First-principles data

Compound & Case & Method & Remark & log10 of the surface reaction rate constant relative to the adsorbed state, k in s⁻¹, T = 250 °C \\
\hline
amorphous HfO2 with 6.7 OH/nm² & reaction O-[C3H9Si]* + Hf(NO3)4 → O-Hf(NO3)3* + [C3H9Si]NO3 at a full inhibitor layer of (dimethylamino)trimethylsilane (bound by SiMe3(NMe2) + H* → SiC3H9* + C2H7N; 2.5 per nm²), less one molecule per cell,, in-plane cell area 1.19 nm², pressure of the gas 10 Pa & transition-state theory on HSE06-D3(BJ)//r2SCAN+rVV10 & not checked against measurements; one patch of a glass that a learned potential made; with estimated vibrations & -7.6 \\